DFT results

According to WC, Bi_Ge in tetragonal Zn2GeO4 in I4_1/amd (1 of 4 replaced) (remark: doubtful) has a net magnetic moment of the simulation cell (spin only) of 0.375 μB and a maximum spin magnetic moment on a single atom of 0.063 μB. According to PBEsol+U, HoPdBi in F-43m has a net magnetization of 1.14 Bohr magnetons per atom. At the HSE03 level, the (10-10) surface plane of hexagonal Ta2Fe3Co in P6_3/mmc (12.2 Å thick film) shows a net magnetization of 1.68 Bohr magnetons per atom. According to DFT (r2SCAN), Vac_Zr⁰ in cubic ScZr3N in Pm-3m (35-atom supercell) has an average outward movement of the atoms coordinating the defect site of 0.130 Å and a largest host-atom relaxation distance of 0.131 Å.